r2SCAN on r2SCAN+rVV10 geometries predicts that reacted HCOOH (split into CHO2 (on La) and H (on O)) on hydroxylated h-La₂O₃(0001) with 10.0 OH nm⁻² (θ = 0.83 nm⁻²) (remark: one of several forms of this termination; the surface is metastable, as it has a lower form; other products may be lower) has a change in vacuum level on adsorption (after minus before) of 1.05 eV.
r2SCAN on r2SCAN+rVV10 geometries gives intact adsorbed AlCl3 on hydroxylated monoclinic HfO₂(001) surface (7.6 bridging OH/nm²) (θ = 0.95 nm⁻²) (remark: at best metastable, as a reacted form is lower) a change in vacuum level on adsorption (after minus before) of 0.74 eV.
r2SCAN on r2SCAN+rVV10 geometries predicts that reacted AlMe3 (split into C2H6Al (on O) and C2H6 (with CH3 from the slab, with no bond to the surface)) on low-cristobalite SiO₂(101) covered with OCH₃ at an areal density of 4.9 nm⁻² (θ = 0.61 nm⁻²) (remark: other products may be lower) has a change in vacuum level on adsorption (after minus before) of 0.31 eV.
r2SCAN on r2SCAN+rVV10 geometries gives intact adsorbed benzotriazole on TiO₂(101) (anatase, clean surface) (θ = 0.86 nm⁻²) a change in vacuum level on adsorption (after minus before) of -0.85 eV.
r2SCAN on r2SCAN+rVV10 geometries predicts that reacted InMe3 (split into CH3ClIn (with Cl from the slab, on Si) and C2H6 (with no bond to the surface)) on Cl-terminated Si₀.₅Ge₀.₅(100)-(2×1) (one Cl per dimer atom) (θ = 0.82 nm⁻²) (remark: one random arrangement of the alloy; other products may be lower) has a change in vacuum level on adsorption (after minus before) of -0.15 eV.
r2SCAN on r2SCAN+rVV10 geometries gives intact adsorbed HfCp(NMe2)3 on clean Cu₂O(111) (θ = 0.81 nm⁻²) (remark: another termination may be more stable; the surface is metastable, as it has a lower form; partly dissociated, with a bond stretched by over 18%) a change in vacuum level on adsorption (after minus before) of -1.19 eV.
r2SCAN on r2SCAN+rVV10 geometries predicts that reacted N2O (split into N2 (with no bond to the surface) and O (on Ga)) on clean GaAs(110) (θ = 0.74 nm⁻²) (remark: other products may be lower) has a change in vacuum level on adsorption (after minus before) of -0.07 eV.
r2SCAN on r2SCAN+rVV10 geometries gives intact adsorbed EtCOOH on Si(100)-(2×1):H,OH with one of each on every dimer and all OH along the same edge of the row (θ = 0.85 nm⁻²) (remark: the surface is metastable, as it has a lower form; at best metastable, as a reacted form is lower) a change in vacuum level on adsorption (after minus before) of -0.13 eV.
r2SCAN on r2SCAN+rVV10 geometries predicts that intact adsorbed C2H4 on clean GaN(10-10) (θ = 1.01 nm⁻²) has a change in vacuum level on adsorption (after minus before) of -0.16 eV.
r2SCAN on r2SCAN+rVV10 geometries gives intact adsorbed BF3 on clean AlN(10-10) (θ = 1.08 nm⁻²) (remark: at best metastable, as a reacted form is lower; a bond of the surface opens) a change in vacuum level on adsorption (after minus before) of 0.74 eV.
r2SCAN on r2SCAN+rVV10 geometries gives intact adsorbed SiH2(NHtBu)2 on (0001)-oriented α-Al₂O₃ with its surface hydroxylated to 15.3 bridging OH per nm² (θ = 0.73 nm⁻²) a change in vacuum level on adsorption (after minus before) of 0.05 eV.
r2SCAN on r2SCAN+rVV10 geometries predicts that intact adsorbed pyrrole on bare Ge(100), with buckled dimers (p(2×2)) (coverage 0.78 per nm²) has a change in vacuum level on adsorption (after minus before) of -0.60 eV.
r2SCAN on r2SCAN+rVV10 geometries predicts that intact adsorbed Zr(NMe2)4 on hydroxylated monoclinic ZrO2(-111), with 4.5 bridging OH per nm² (coverage 0.75 per nm²) (remark: a bond of the surface opens) has a change in vacuum level on adsorption (after minus before) of -0.36 eV.
r2SCAN on r2SCAN+rVV10 geometries gives reacted CF3COOH (inserted into a surface Si-N bond) on amorphous Si2N2O with 1.7 NH2, 3.4 OH and 3.4 NH per nm² (coverage 0.85 per nm²) (remark: one small patch, and a learned potential made the glass; the surface is metastable, as it has a lower form; other products may be lower) a change in vacuum level on adsorption (after minus before) of 0.25 eV.
r2SCAN on r2SCAN+rVV10 geometries predicts that intact adsorbed HfCp(NMe2)3 on β-Si3N4(0001) with 6.0 NH2 and 6.0 NH per nm² (coverage 0.67 per nm²) has a change in vacuum level on adsorption (after minus before) of -0.01 eV.
r2SCAN on r2SCAN+rVV10 geometries gives intact adsorbed BF3 on clean MgO(100) (θ = 0.71 nm⁻²) a change in vacuum level on adsorption (after minus before) of 0.71 eV.